{"formula": "amorphous Si39C61 (density 2.719 g/cm³)", "xc": "r2SCAN+rVV10", "remark": "a learned potential made the glass", "harmonic specific heat at 100 K [J g⁻¹ K⁻¹]": 0.159, "harmonic specific heat at 150 K [J g⁻¹ K⁻¹]": 0.331, "harmonic specific heat at 200 K [J g⁻¹ K⁻¹]": 0.498, "harmonic specific heat at 250 K [J g⁻¹ K⁻¹]": 0.644, "harmonic specific heat at 300 K [J g⁻¹ K⁻¹]": 0.765, "harmonic specific heat at 400 K [J g⁻¹ K⁻¹]": 0.942}
{"formula": "amorphous Hf0.56Si0.27Al0.17O1.748N0.112", "xc": "r2SCAN+rVV10", "remark": "a learned potential made the glass", "harmonic specific heat at 500 K [J g⁻¹ K⁻¹]": 0.428, "harmonic specific heat at 600 K [J g⁻¹ K⁻¹]": 0.448}